Calculated properties

TlAuSe6 in P-1
functional: r2SCAN+rVV10
calculated lowest direct bandgap: 0.78 eV
calculated Eg (with SOC): 0.44 eV